VTe2 in P-6m2, #187 | PBEsol+DMFT | largest long-lived d-shell local moment in the paramagnetic state 0.797 μ_B | largest instantaneous d-electron local moment 2.010 μ_B | quasiparticle mass renormalization 1.834
Ru2AlSi in Fm-3m | PBEsol+DMFT | largest long-lived d-shell local moment in the paramagnetic state 0.026 μ_B | largest instantaneous d-electron local moment 1.376 μ_B | quasiparticle mass renormalization 1.115
L12 Ir3V | PBEsol+DMFT | largest long-lived d-shell local moment in the paramagnetic state 0.133 μ_B | largest instantaneous d-electron local moment 1.816 μ_B | quasiparticle mass renormalization 1.091
Cr4VTi in F-43m, #216 | PBEsol+DMFT | largest long-lived d-shell local moment in the paramagnetic state 0.142 μ_B | largest instantaneous d-electron local moment 1.968 μ_B | quasiparticle mass renormalization 1.245
Fe2MnSi in Fm-3m, #225 | PBEsol+DMFT | largest long-lived d-shell local moment in the paramagnetic state 2.664 μ_B | largest instantaneous d-electron local moment 3.008 μ_B
heazlewoodite (Ni3S2) | PBEsol+DMFT | largest long-lived d-shell local moment in the paramagnetic state 0.085 μ_B | largest instantaneous d-electron local moment 1.035 μ_B | quasiparticle mass renormalization 1.492
GaRh2Ta in I4/mmm, #139 | PBEsol+DMFT | largest long-lived d-shell local moment in the paramagnetic state 0.040 μ_B | largest instantaneous d-electron local moment 1.226 μ_B | quasiparticle mass renormalization 1.057
rock-salt NbC in Fm-3m, +5.4% shear strain between [110] and [001] | PBEsol+DMFT | largest long-lived d-shell local moment in the paramagnetic state 0.015 μ_B | largest instantaneous d-electron local moment 1.654 μ_B | quasiparticle mass renormalization 1.057